Simulation summary

LiCu2AgCl4 in I-4 was studied in r2SCAN0 (remark: doubtful: it includes the strain energy of another functional's geometry), where its mixing energy relative to LiAg3Cl4 and LiCu3Cl4 in the I-42m structure equals 3.949 meV atom⁻¹.